Calculated properties

thermal MoSi2 ALD on Si-terminated hexagonal MoSi2(10-11) using a MoCl4/Si3H8 pulse sequence, doses: 10 Pa for 2 s then 100 Pa for 10 s, with 5 s purges | a mean-field microkinetic model on RPBE//rev-vdW-DF2 (worse than guessing on published processes) (remark: this model missed its lab check; some by-products' volatility is assumed; saturation is unsure, as dense layers rebuild the surface; no growth of MoSi2; that may be false, as this functional puts deposition too far uphill) | net Mo growth per cycle (100 °C) 0.00 atoms/nm² | net Si growth per cycle (100 °C) 0.00 atoms/nm² | net Mo growth per cycle (200 °C) 0.00 atoms/nm² | net Si growth per cycle (200 °C) 0.00 atoms/nm² | net Mo growth per cycle (300 °C) 0.0081 atoms/nm² | net Si growth per cycle (300 °C) -0.016 atoms/nm²
Mo-on-Mo(111) thermal ALD with bis(η5-cyclopentadienyl)dihydridomolybdenum dosed before H2O in each cycle, doses: 10 Pa for 2 s then 100 Pa for 10 s, with 5 s purges | a mean-field microkinetic model on r2SCAN+rVV10//rev-vdW-DF2 (worse than guessing on published processes) (remark: this model missed its lab check; the precursor already loosens a ligand as it lands; the model has no sink for the precursor's carbon, so any that stays limits growth; saturation is unsure, as dense layers rebuild the surface; no growth of Mo, with solid C favoured; that may be false, as this functional puts deposition too far uphill) | net Mo growth per cycle (100 °C) 0.00 atoms/nm²